Computed values

Task: estimate the r²SCAN+rVV10 result for an Al atom (in C2H5Al; bonded to 2 C, and to 3 Ta of the surface) of reacted AlMe2Cl (split into C2H5Al (on Ta), H (on Ta) and Cl (on Ta)) on bare Ta(110) surface (0.81 nm⁻² coverage) (remark: other products may be lower).
Answer: shortest bond length Al-C 1.95 Å, longest bond length Al-C 2.21 Å, shortest bond length Al-Ta (to the surface) 2.70 Å, longest bond length Al-Ta (to the surface) 3.04 Å and height above the adsorbate-free surface's top heavy atom 2.2 Å